Computed values

crystal & case & functional & remark & shortest interfacial C-Ru bond, adsorbate C to substrate Ru [Å] \\
\hline
dicobalt hexacarbonyl tert-butylacetylene adsorbed on bare Ru(0001) & intact molecule, surface coverage 0.63 nm^-2 & vdW-DF2 & partly dissociated, with a bond stretched by over 18% & 2.15 \\